aqueous [ReO3(H3SiO4)(H2O)2], distorted octahedral, singlet, ligand bound by 1 O, protonated at O ×3; ligand, in any protonation state: silicate / B3LYP-D4/C-PCM with no outer waters / bond distance R(Re–O) to the ligand 1.957 Å / shortest bond length from Re to oxo 1.715 Å / longest bond length from Re to oxo 1.729 Å / minimum Re–O(H2O) bond distance 2.317 Å / maximum Re–O(water) bond length 2.322 Å